Computed values

Within DFT-r2SCAN, HfRuBi (F-43m, #216) is found to have a density of 12.39 g cm⁻³, an energy relative to competing phases of 298 meV atom⁻¹, an E_coh per atom of 5.26 eV per atom and an electronic DOS g(EF) of 1.09 per eV per atom. Within r2SCAN+rVV10, In15VSe16S8 (Cm, #8) is found to have a density of 4.20 g cm⁻³, an energy relative to competing phases of 115 meV atom⁻¹ and an E_coh per atom of 3.43 eV per atom. Ba5Nb2O9(O2) (C2/c, #15) was studied in DFT-r2SCAN, where its density equals 5.97 g cm⁻³ and its E_coh per atom equals 5.99 eV per atom. RuIr2Si2 (P-3m1) was studied in DFT-r2SCAN, where its density equals 12.86 g cm⁻³, its energy relative to competing phases equals 39 meV atom⁻¹, its E_coh per atom equals 6.55 eV per atom and its electronic DOS g(EF) equals 0.51 per eV per atom. ZrCuGeAs (P4/nmm, #129) was studied in DFT-r2SCAN, where its density equals 7.54 g cm⁻³, its energy relative to competing phases equals 2 meV atom⁻¹, its E_coh per atom equals 4.75 eV per atom and its electronic DOS g(EF) equals 0.14 per eV per atom. ZrTa5C5 (C2/m, #12) was studied in DFT-r2SCAN, where its density equals 13.03 g cm⁻³, its energy relative to competing phases equals 41 meV atom⁻¹, its E_coh per atom equals 8.34 eV per atom and its electronic DOS g(EF) equals 0.29 per eV per atom. KAgSn3 (I4mm, #107) was studied in DFT-r2SCAN, where its density equals 5.81 g cm⁻³, its energy relative to competing phases equals 11 meV atom⁻¹, its E_coh per atom equals 2.84 eV per atom and its electronic DOS g(EF) equals 0.35 per eV per atom. Ni6InTe2 (I-4m2, #119) was studied in r2SCAN+rVV10, where its density equals 8.49 g cm⁻³, its energy relative to competing phases equals 97 meV atom⁻¹, its E_coh per atom equals 4.18 eV per atom and its electronic DOS g(EF) equals 0.51 per eV per atom. Within r2SCAN+rVV10, Al2CTe (I-42d, #122) is found to have a density of 4.33 g cm⁻³, an energy relative to competing phases of 89 meV atom⁻¹ and an E_coh per atom of 4.69 eV per atom. Within DFT-PBEsol, Ti2NbSi (Cmcm) is found to have a density of 5.65 g cm⁻³, an energy relative to competing phases of 42 meV atom⁻¹ and an electronic DOS g(EF) of 0.72 per eV per atom. Within r2SCANh, ordered MgSn0.9375Ge0.0625O3 (R3, #146) is found to have a density of 5.64 g cm⁻³ and an energy relative to competing phases of 18 meV atom⁻¹. Lu2SeS2 (Immm, #71) was studied in r2SCAN+rVV10, where its density equals 6.44 g cm⁻³, its energy relative to competing phases equals 3 meV atom⁻¹ and its E_coh per atom equals 5.84 eV per atom. Within DFT-r2SCAN, Ca7PbPt24O48 (Cmmm, #65) is found to have a density of 10.30 g cm⁻³, an energy relative to competing phases of 10 meV atom⁻¹ and an E_coh per atom of 4.80 eV per atom. palladium(II) selenide (P42/m, #84) was studied in r2SCAN+rVV10, where its density equals 7.78 g cm⁻³, its energy relative to competing phases equals -15 meV atom⁻¹, its E_coh per atom equals 3.95 eV per atom and its electronic DOS g(EF) equals 0.05 per eV per atom. As measured, it has a density of 7.8 g/cm³. Pr3NSe3 (Pnma, #62) was studied in r2SCAN+rVV10, where its density equals 6.18 g cm⁻³ and its energy relative to competing phases equals -7 meV atom⁻¹. Within DFT-r2SCAN, K2AgVS4 (Fddd, #70) is found to have a density of 2.87 g cm⁻³, an energy relative to competing phases of -9 meV atom⁻¹ and an E_coh per atom of 3.74 eV per atom.